Simulation summary

PBE+D3 gives a substitutional C impurity at the N site (CN) (next to 4 Ga) in Ga₃AlN₂P₂ (Cm) (1 of 8 replaced) (remark: doubtful: it includes the strain energy of another functional's geometry) a substitution energy of 2.09 eV.
HSE06@PBE gives a (100) slab of GeSiO₄ (P4̄2₁m) (6.5-Å-thick slab) a theoretical band gap of 4.79 eV.
DFT (PBE) predicts that the (10-10) surface of HfNbAlC (P-3m1) (5.5 Å film) has a surface energy of 2.39 J/m².
hybrid DFT (HSE06) gives Zr₃GeO₈ (I4̄2m) a theoretical widest gap near the Fermi level of 5.759 eV and a theoretical gap between filled and empty levels of 5.759 eV.
hybrid DFT (HSE06) predicts that Cd₂SSe (P3m1) has a theoretical widest gap near the Fermi level of 1.668 eV and a theoretical gap between filled and empty levels of 1.668 eV.
PET-MAD-S 1.6 (machine-learned potential) predicts that the (010) surface of CuAl3 (C2/m) (4.2 Å film) has a surface energy of 1.27 J/m².
DFT (PBE) gives a (101̄0) slab of intermetallic Ag₂In₃ (P3̄m1) (4.1-Å-thick slab) a density of states within about 0.2 eV of the Fermi level of 0.580 states/eV per atom.
GFN1-xTB (tight binding) gives indium gallium aluminum phosphide (In₃Ga₂AlP₆) (Pm) a transverse speed of sound in a polycrystal of 2.761 km/s and an elastic Debye temperature of 319.3 K.
DFT (PBE) predicts that titanium nitride (I4/mmm) (at a (001) biaxial strain of +2.25%) has a density of states within about 0.4 eV of the Fermi level of 0.455 states/eV per atom.
DFT (PBE) gives a neutral Ga vacancy in GaAlP2 (R3m) (28-atom cell) a mean outward shift of the defect site's first shell of neighbours of -0.071 Å and a largest shift of a host atom of 0.083 Å.
MEAM (force field) predicts that the (10-10) surface of wurtzite AlN (P63mc) (8.1 Å film) has a surface energy of 1.61 J/m².
DFT (PBE) predicts that Cd₄SSeTe₂ (R3m) has a theoretical gap between filled and empty levels of 0.071 eV.
MEAM (force field) predicts that intermetallic MnFe₂Ni₃ (P2/m) has a lowest optical phonon at the zone centre (negative if imaginary) of 59.92 cm⁻¹.
DFT (PBEsol) predicts that InGa3Al2As2Sb4 (C2) has a density of states within about 0.4 eV of the Fermi level of 0.373 states/eV per atom.
DFT (PBE) gives intermetallic Fe₄CoNi₃Al₈ (Pm3̄m) (remark: doubtful) a largest spin moment on one atom of 0.523 μB.
DFT (PBE) gives a (112̄0) slab of cadmium mercury zinc sulfide (CdHgZn₂S₄) (P3m1) (4.0-Å-thick slab) a mean distance to the nearest neighbour of 2.346 Å, a distance between the film's outermost nuclei of 2.599 Å and a shortest distance between two atoms of 2.267 Å.